Computed values

crystal, space group, method, result
Ca₂Ir₃Sn₅, Cmc2₁, DFT (r2SCAN), DOS at E_F with SOC 0.52 per eV per atom
La₂Pd₄SbSn₃, P4̄m2, DFT (r2SCAN), mean net atomic charge of La from Bader analysis 1.61 e; mean net atomic charge of Pd from Bader analysis -0.88 e; mean net atomic charge of Sn from Bader analysis 0.13 e; mean net atomic charge of Sb from Bader analysis -0.10 e
Sb₃Se₈Tl₃V, R3̄m, r2SCAN+rVV10, electric field gradient V_zz at Tl -9.91 ×10²¹ V/m²; Tl-site field-gradient asymmetry parameter 0.34; electric field gradient V_zz at V -0.75 ×10²¹ V/m²; V-site field-gradient asymmetry parameter 0.00; V quadrupolar coupling constant C_Q (absolute value) 0.945 MHz; highest-frequency V NQR line 0.203 MHz
Au₃NiY₄, Pmm2, DFT (r2SCAN), "ε″ (interband, 3 eV) 6.3; ε″ (interband, 5 eV) 5.7"